Simulation summary

rev-vdW-DF2 run on solid Fe(tmeda)(C6H14N3)2 (C6H14N3 has SMILES CC[N-]N=NC(C)(C)C), molecular crystal, space group Pna21, 4 formula units per primitive cell, an ordered model of a disordered crystal finished: mean r(Fe–N) = 2.186 Å, smallest intermolecular H–H separation = 2.13 Å, closest intermolecular C···H contact = 2.81 Å, smallest intermolecular C–C separation = 3.56 Å